DFT results

[PBEsol on HSE06 geometries] hexagonal germanium dioxide, germanium vacancy defect (VGe), spin-1/2 center with charge -1 and roughly C1 symmetry (remark: this charge is never the stable one; another electronic state than HSE06's): total spin-up minus spin-down population of the Ge atoms = -0.01 electrons, total spin-up minus spin-down population of the O atoms = 1.01 electrons